Calculated properties

| formula | space group | method | result |
|---|---|---|---|
| Sr4Sb2Se | Cc, #9 | G0W0 with spin-orbit coupling | calculated band gap 2.1 eV |
| RuInGa2 | Pmn21, #31 | r2SCAN+rVV10 | formation energy -0.3 eV per atom |